Calculations on the recoil ejection of HfCl from the surface of rearranged form of bare monoclinic HfO2(001), then modified (added HCl: 5.7 per nm²) (kick along the outward normal to the group HfCl as a whole, which has 5 Hf-O and 1 Hf-Cl bonds to the surface and whose Hf lies 2.21 Å below the highest atom, 1.06 nm² cell at 0 K, one trajectory after a recoil of 15.44 eV, the departing fragment being the kicked atoms with any ligands that hung on them, less any that have broken away) with r²SCAN molecular dynamics (remark: may be off, as the trajectory didn't conserve energy well) yield a kinetic energy associated with the fragment's normal velocity at 162.95 fs of 0.84 eV, a kinetic energy associated with the fragment's normal velocity at 220.01 fs of 1.04 eV, a kinetic energy associated with the fragment's normal velocity at 279.72 fs of 0.72 eV and a kinetic energy associated with the fragment's normal velocity at 339.57 fs of 0.59 eV.